DFT results

compound; space group; system; theory; remark; result
Sr₂Au₃Al₆; #157; Ca substituting for Sr, 1 in 6; HSE; -; substitution energy -0.09 eV
ordered Ge₀.₇₅Si₀.₂₅; #11; -; sX-LDA; -; computed band gap 0.21 eV
La₂Cu₂GeSn; #187; (112̄0) surface plane, 8.8 Å film; HSE; doubtful; density of states within about 0.2 eV of the Fermi level 0.188 states/eV per atom
Fe₂Pt₂PdNi; #8; -; SevenNet-l3i5 (machine-learned potential); -; energy of formation -0.18 eV per atom